cubic Ge (Fd3̄m, cubic), substitutional Sb on the Ge site at the 90° Shockley partial dislocation, Burgers vector 1/6⟨112⟩, line along ⟨110⟩, glide plane (111), core structure: glide set, with the double-period reconstruction, one defect per 16.1 Å of line by r2SCAN → shortest interatomic distance to Sb at the core in charge state +1 2.61 angstrom, Löwdin charge on Sb at the dislocation core in charge state +1 0.31 e, distance of the lowest-energy site from the dislocation core centre, charge state +1 3.1 angstrom, excess Voronoi volume of its most stable site in the clean dislocation core, for charge state +1 3.1 %